Calculated properties

compound & symmetry & system & method & remark & result \\
\hline
Zr(NMe2)4 adsorbed on amorphous HfO2 with 6.7 OH per nm² & - & coverage 0.84 per nm², intact & r2SCAN+rVV10 & one small patch, and a learned potential made the glass; at best metastable, as a reacted form is lower in r2SCAN+rVV10; a bond of the surface opens & q$_{ads}$ (Bader, net) 0.07 e; adsorbate-induced shift of the vacuum level -0.23 eV \\
Ti(CH3CH(CH3)O)N adsorbed on N/Ti-terminated TiN(100) & - & - & rev-vdW-DF2 & - & minimum adsorbate–surface Ti–N distance 1.91 Å; shortest bond from adsorbate Ti to surface Ti 2.75 Å; minimum adsorbate–surface O–Ti distance 2.20 Å; minimum adsorbate–surface N–Ti distance 1.82 Å; carbon–carbon bond length in the adsorbate 1.52 Å; d(Ti–O) in the adsorbate 1.98 Å \\
gaseous GaBr3(NH3) & - & - & PBE0-D3(BJ) & - & Ga-L bond length (L bound through Br) 2.296 Å; Ga-L bond length (L bound through N) 2.066 Å; IAO charge on the central Ga 0.60 e; q$_{Bader}$(Ga), central atom 1.49 e \\
N$_2$O adsorbate on Si(111) with a complete Si–CH$_3$ termination layer & - & non-dissociative adsorption, θ = 0.87 nm⁻² & r2SCAN+rVV10 & at best metastable, as a reacted form is lower in r2SCAN+rVV10 & closest nonbonded contact between adsorbate N and surface H 2.71 Å; largest change in N-O bond length on adsorption 0.001 Å; largest change in nitrogen-nitrogen bond length on adsorption 0.000 Å \\
3-layer stack of InSe in AbbA CaaC AbbA stacking & - & bottom-up stacking notation, uppercase anions & optB86b-vdW & not checked against measurements & ⟨φ⟩_2 − ⟨φ⟩_1 (layer averages of the electrostatic potential at the atoms, numbered from the lowest layer) 28.1 mV; ⟨φ⟩_3 − ⟨φ⟩_2 (layer averages of the electrostatic potential at the atoms, numbered from the lowest layer) -28.1 mV \\
the reaction NH2N* → NHN* + H* on N-terminated ε-TaN(10-11) & - & - & r2SCAN+rVV10//rev-vdW-DF2 & the same calculation in rev-vdW-DF2 missed its lab check & E$_a$ from the adsorbed reactant 0.98 eV \\
monolayer of MoS2 & - & one impact of a neutral 15 eV Ar atom, incident along the normal, on a line that passes 1.44 Å from S at the top and 1.89 Å from S at the top, slab at 0 K & RPBE molecular dynamics & not checked against measurements; one trajectory, not a mean & depth of the lowest point of the Ar trajectory below the topmost target atom (negative above it) -0.50 Å; greatest recoil energy of any of the slab's atoms 2.02 eV \\
Ru & Fm$\bar{3}$m & Pt_Ru at the (111) intrinsic stacking fault, referenced to the corresponding site in the bulk crystal & RPBE on rescaled r2SCAN geometries (VASP) & not checked against measurements & E$_{seg}$ (hexagonal stacking, 1.1 Å from the fault midplane) 0.413 eV; E$_{site}$ at d = 3.2 Å from the fault center (cubic layer) 0.098 eV; E$_{site}$ at d = 5.4 Å from the fault center (cubic layer) -0.027 eV \\
amorphous indium gallium zinc oxide with an atomic ratio of In:Ga:Zn = 2:2:1 & - & In atom (bonded to 6 O at 2.11 to 2.27 Å), pristine structure from quench run 5 & r2SCAN with semicore states & such values missed their lab check, which had only other elements; a learned potential made the glass & quadrupole coupling constant C_Q of ¹¹⁵In -139 MHz \\
beta-MoGe$_2$ & I4/mmm & structure optimized with r2SCAN & LAK & - & average Fermi velocity 5.80 ×10⁵ m/s \\
InGaZnO$_4$ & P2/m & ($\mathrm{N_{O}}$–$\mathrm{N_{O}}$) defect complex, Ga and Zn ordered in rows, charge +3, spin 1/2, on the O site with 2 Ga and 2 Zn at a mean 1.99 Å and the O site with 1 Ga and 3 In at a mean 2.15 Å, about Cs symmetry, nucleus: N with 1 N at 1.18 Å and 1 Ga at 1.98 Å, part of the defect, 1.18 Å from the atom with the most spin & HSE06 hybrid DFT & - & smallest-magnitude principal value of the ¹⁴N hyperfine tensor -11.9 MHz; principal component of A(¹⁴N) with the second-largest magnitude -15.4 MHz; principal ¹⁴N hyperfine coupling constant of largest magnitude 36.8 MHz; core contribution to A$_{iso}$(¹⁴N) -14.6 MHz \\
gallium-doped wurtzite Al$_{0.75}$Sc$_{0.25}$N (8.33% of cation sites) & - & (0001) film, -3% biaxial strain, one Al$_{32}$Sc$_{12}$Ga$_4$N$_{48}$ SQS & DFT-LDA & not checked against measurements & √(C$_{33}$^D/ρ) 9.53 km s⁻¹ \\
interstitial H in amorphous Ga2O3 & - & 180-atom sample no. 7 & DD-PBE0 + transition-state theory with r2SCAN prefactors & a learned potential made the glass; the activation energy is too high, to judge by measurements & log10 of the defect diffusion coefficient in cm²/s at 100 °C, with the Fermi level at the CBM and trapping at charge -1 -35.9; log10 of the defect diffusion coefficient in cm²/s at 200 °C, with the Fermi level at the CBM and trapping at charge -1 -28.6; log10 of the defect diffusion coefficient in cm²/s at 300 °C, with the Fermi level at the CBM and trapping at charge -1 -23.8; log10 of the defect diffusion coefficient in cm²/s at 400 °C, with the Fermi level at the CBM and trapping at charge -1 -20.3 \\
α-In$_2$Se$_3$/α-In$_2$Se$_3$ bilayer (top layer fourfold side down, bottom layer fourfold side up, stacking AcBbA BcCaB) & - & biaxial strain ε = -4%, site order: bottom to top, uppercase = anion & rev-vdW-DF2 with spin-orbit coupling & not checked against measurements; a layer's own planes slip at some shifts, so it may keep its form only by symmetry & energy of the valence band top at the Gamma point measured from the vacuum level above -6.055 eV; projected weight of the highest-energy valence band state on layer 1 from the bottom 0.00 %; projected weight of the highest-energy valence band state on layer 2 from the bottom 100 %; CBM at Γ vs. vacuum (top surface) -5.737 eV; proportion of the conduction-band-edge state localised in layer 1 from the bottom 50 %; proportion of the conduction-band-edge state localised in layer 2 from the bottom 50 % \\
the gas-phase dissociative electron attachment e⁻ + ZnCp2 → ZnCp⁻ + Cp & - & - & B2GP-PLYP-D3(BJ)//ωB97X-D3(BJ) & not checked against measurements & thermodynamic threshold (T = 0 K) 0.69 eV \\
B in place of one W atom in the top plane of the W(100) surface & - & B relaxes off the site & r2SCAN+rVV10 on rescaled rev-vdW-DF2 geometries & the same calculation in rev-vdW-DF2 missed its lab check on pure metals & ΔE for host + BH$_3$(g) → host with B in place of one W + 3/2 H$_2$(g) + W(s) -1.73 eV; energy of the impurity at this site relative to the same kind of site 4.6 Å deep (negative means more stable here) -3.96 eV \\
a shorted capacitor of polar (Pca21) Hf0.5Zr0.5O2 (001) between CoSi2(110) electrodes & - & 8 cation planes thick, ordered alloy, fluorite-type CoSi2 strained to fit the film, abrupt single-domain model, polarization counted from cubic fluorite, planes counted from the interface that the polarization points away from & r2SCAN+rVV10 & not checked against measurements & layer-resolved density of states at E$_F$ for cation layer 1 0.084 per eV per cation; layer-resolved density of states at E$_F$ for cation layer 2 0.0036 per eV per cation; layer-resolved density of states at E$_F$ for cation layer 3 0.00025 per eV per cation; layer-resolved density of states at E$_F$ for cation layer 4 2.3e-05 per eV per cation; layer-resolved density of states at E$_F$ for cation layer 5 3.6e-05 per eV per cation; layer-resolved density of states at E$_F$ for cation layer 6 0.00041 per eV per cation \\
amorphous indium gallium zinc oxide with an atomic ratio of In:Ga:Zn = 3:1:2 & - & In atom (with a share of the trapped electrons; neighbours O at 2.11, 2.18 and 2.29 Å; nearest metal Zn at 2.67 Å; 4.36 Å from the defect) at interstitial H (charge -1; as a hydroxyl; nearest metals Ga at 2.3 Å, In at 2.7 Å, In at 2.7 Å, Zn at 3.1 Å and In at 3.2 Å) & LAK ΔSCF on r2SCAN geometries & not checked against measurements; a learned potential made the glass; metals trap two of the electrons, and in HSE06 such forms are almost never as stable as charge +1; includes a lasting rearrangement of the glass; without the cell's charged background, about 0.2 eV higher per unit of positive charge & In 3d core-level binding energy shift relative to the In average in the defect-free film -0.30 eV \\
gas-phase dissociation CuCp(N2) → Cu(N2) + Cp & - & - & r2SCAN-D4//ωB97X-D3(BJ) & not checked against measurements; a ligand is only loosely held, with no true bond & BDE(0 K) 3.80 eV \\
gas-phase dissociation In(NEtMe)3⁻ → In(NEtMe)2 + NEtMe⁻ & - & - & ωB97M-V//ωB97X-D3(BJ) & not checked against measurements & energy of dissociation at 0 K 2.64 eV \\
hydrogen-occupied oxygen vacancy (one H) in a-In-Ga-Zn-O, metal atomic ratio In:Ga:Zn = 1:3:2 & - & over 24 sampled electron-trap-capable sites, E$_C$ − E$_F$ = 0 eV & r2SCAN meta-GGA & a learned potential made the glass; not checked against measurements & fraction of sites with stable charge state +1 100 % \\
CCCCHO* → CCCCO* + H* on Mo(110) & - & - & optB88-vdW//rev-vdW-DF2 & not checked against measurements & Δ$_r$E for separately adsorbed species 0.40 eV \\
ZnO & - & point defect $\mathrm{V_{Zn}}$, lowest formation energy configuration for each q & HSE06 hybrid DFT & not checked against measurements & min eig(P$_{ij}$), elastic dipole tensor, q = -1, E$_F$ − E$_{VBM}$ = 0 (positive for expansion) 2.1 eV; median eigenvalue of P$_{ij}$ for q = -1 and E$_F$ = E$_v$ (positive = lattice expansion) 2.8 eV; largest principal value of the elastic dipole tensor in charge state -1 with the Fermi level at the VBM (positive for lattice expansion) 2.9 eV \\
Si3Ge (P-4m2) with Ga on 12.5% of the Ge sites (1.5×10²¹ cm⁻³) & - & ordered alloy, periodic array of neutral dopants, at the undoped r2SCAN lattice, no spin-orbit coupling & TASK on r2SCAN geometries & not checked against measurements & folding-corrected band slope dE/dk at the Fermi surface relative to the undoped band's 1; fraction of spectral weight remaining in the unfolded band at the Fermi surface (FS) 85 %; proportion of the band's wavefunction weight on Ga sites at E = E$_F$ 9.2 %; projection of the pristine host band onto the atom the dopant replaces, at the Fermi surface 4.3 % \\
gaseous NFCl2 & - & name: dichlorofluoroamine & ωB97M-V//ωB97X-D3(BJ) & - & ΔE for cation relaxation from the neutral equilibrium structure -0.91 eV; ΔE for relaxation of the anion from the neutral geometry to a weakly bound fragment complex -1.86 eV \\
PdSi & Pnma & random distribution of silicon vacancies, defect-to-lattice-site ratio 6.2:100, corresponding to 12% of the silicon positions & r2SCAN on PBEsol geometries & a cell changed shape, which a film might not allow & density of states at the Fermi level 0.25 states/(eV atom) \\
ordered Ga$_{0.125}$Al$_{0.875}$N & Cm & point defect $\mathrm{Fe_{Ga}}$, alloy with ordered site occupancies & r2SCAN with HSE06 band edges & this method missed its lab check & lower limit of the stable charge states -1 e \\
the gas-phase reaction Al(N(CH3)2)2(dmap) → Al(CH3N(CH3)CH2CH(CH2)O)(N(CH3)2) + HN(CH3)2 & - & dmap: 1-dimethylamino-2-propoxide & r2SCAN+rVV10//PBE0-D3(BJ) & not checked against measurements & enthalpy change for the reaction at 298 K 208.5 kJ/mol \\
amorphous indium gallium zinc oxide with an atomic ratio of In:Ga:Zn = 1:4:1 & - & Ga atom (neighbours O at 1.85, 1.85 and 1.89 Å; nearest metal Ga at 2.96 Å; 1.71 Å from the defect) with the most spin in its sphere at an O vacancy (charge +1; the missing O was bonded to 1 In and 2 Ga; nearest metals Ga at 1.7 Å, Ga at 2.2 Å, In at 2.5 Å, Ga at 3.1 Å and Ga at 3.4 Å) & LAK on r2SCAN geometries & not checked against measurements; a learned potential made the glass; the isotropic part lacks core polarization; this form is never the stable one in HSE06 & A$_{iso}$(⁶⁹Ga) 2615 MHz; smallest-magnitude principal component of the ⁶⁹Ga HFC tensor 2537 MHz; ⁶⁹Ga hyperfine coupling A$_{yy}$ (intermediate-magnitude principal value) 2539 MHz; principal ⁶⁹Ga hyperfine coupling constant of largest magnitude 2768 MHz \\
prereaction complex for the ligand exchange Nb(CH3)3Cl2(g) + AlCl3(g) → Nb(CH3)2Cl3(g) + Al(CH3)Cl2(g) & - & singlet spin state & ωB97M-V//ωB97X-D3(BJ) & not checked against measurements & enthalpy relative to the separated reactants at 298 K -73.8 kJ/mol \\
atomic Cl adsorbed on Ni/Si-terminated NiSi(010) (axes b < a < c) & - & - & detailed balance with unit sticking on r2SCAN+rVV10//rev-vdW-DF2 & the same calculation in rev-vdW-DF2 missed its lab check on binding energies & log10(k$_{des}$/s⁻¹) at 200 °C -25.6; log10(k$_{des}$/s⁻¹) at 300 °C -18.7; log10(k$_{des}$/s⁻¹) at 400 °C -13.9 \\
SiCl4 adsorbed on Si0.5Ge0.5(100)-(2×1), with one H on each dimer atom & - & coverage 0.82 per nm², intact & RPBE-D3//r2SCAN+rVV10 & not checked against measurements; one random arrangement of the alloy & energy of adsorption, negative when adsorption is favorable -0.31 eV \\